DFT (PBEsol) predicts that bcc Fe in Im-3m has a B_0 of 223 GPa. In the lab, Fe (Im-3m) shows a bulk modulus of 170 GPa (293 K).